Calculated properties

DFT (PBE) gives rock-salt TiN in Fm-3m (+3.6% shear strain between [110] and [001]) a density of states within about 0.2 eV of the Fermi level of 0.426 states/eV per atom, a mean Fermi velocity of 6.925 10⁵ m/s, an energy relative to the unstrained cell of 6.014 meV/atom and a shear stress of 5.669 GPa.
LAK predicts that ordered AgBiS1.5Te1.5 in Cm, #8 (remark: doubtful: it includes the strain energy of another functional's geometry) has a formation energy of -0.1 eV per atom.
HSE06@PBE gives alpha-gallium arsenate in P3121, #152 a calculated band gap of 4.9 eV.
LAK gives Ir2PtNiSi4 in Pm (+2.4% uniaxial strain along [100]) a density of states within about 0.2 eV of the Fermi level of 0.261 states/eV per atom, an energy relative to the unstrained cell of 7.064 meV/atom and a uniaxial stress, positive in tension of 6.243 GPa.
r2SCAN+D3(BJ) gives ZrTaSnSe6 in P3m1, #156 (+0.5% uniaxial strain along [11-20]) a density of states within about 0.2 eV of the Fermi level of 0.293 states/eV per atom, an energy relative to the unstrained cell of 0.204 meV/atom and a uniaxial stress, positive in tension of 0.547 GPa.
DFT (PBE) predicts that Ta2HfNbCo6Ga2 in P3m1, #156 has a formation energy of -0.3 eV per atom.
DFT-LDA gives β-cobalt aluminide a density of states within about 0.2 eV of the Fermi level of 0.426 states/eV per atom and a mean Fermi velocity of 3.271 10⁵ m/s.
PET-MAD-S 1.6 (machine-learned potential) gives NaCuInS3 in Imm2, #44 a volume of 20 Å³ per atom.